First-principles data

When an added carbon atom in amorphous Ti₃₅Si₂₂N₄₃ (mean over cells, at the most stable site) is calculated with r2SCAN meta-GGA (remark: a most stable site has a host atom moved to another place, and a lower one may have been missed; a learned potential made the glass), the distance from C to the nearest host atom is 1.92 Å and the coordination number of C is 5.